{"compound": "Sm2Os3Zn", "space_group": "P63/mmc, #194", "method": "r2SCAN", "remark": "4f moments left out", "magnetization M [Bohr magnetons per atom]": 0.00}
{"compound": "Ba3In3Ge2TaO14", "space_group": "P321, #150", "method": "HSE06", "magnetization M [Bohr magnetons per atom]": 0.00}
{"compound": "Cd30SiSe32", "space_group": "P-43m, #215", "method": "r2SCAN+rVV10", "magnetization M [Bohr magnetons per atom]": 0.00}
{"compound": "BaBe3O4", "space_group": "P6322, #182", "method": "r2SCAN", "magnetization M [Bohr magnetons per atom]": 0.00}
{"compound": "Al8OsW11O48", "space_group": "P1", "method": "r2SCAN0", "magnetization M [Bohr magnetons per atom]": 0.00}
{"compound": "BaHgTe2", "space_group": "I4/mcm, #140", "method": "r2SCAN+rVV10", "magnetization M [Bohr magnetons per atom]": 0.00}
{"compound": "Ni3SeS", "space_group": "R3, #146", "method": "PBEsol", "magnetization M [Bohr magnetons per atom]": 0.00}
{"compound": "BiCdO2Cl", "space_group": "I4mm, #107", "method": "r2SCAN+rVV10", "magnetization M [Bohr magnetons per atom]": 0.00}
{"compound": "KCuSnTe2", "space_group": "Pnma", "method": "r2SCAN", "magnetization M [Bohr magnetons per atom]": 0.00}
{"compound": "InTaO4", "space_group": "I41md, #109", "method": "r2SCANh", "magnetization M [Bohr magnetons per atom]": 0.00}
{"compound": "zinc-blende CdTe", "method": "r2SCAN+rVV10", "magnetization M [Bohr magnetons per atom]": 0.00}
{"compound": "VFe3B4", "space_group": "P21/m", "method": "r2SCAN", "magnetization M [Bohr magnetons per atom]": 0.00}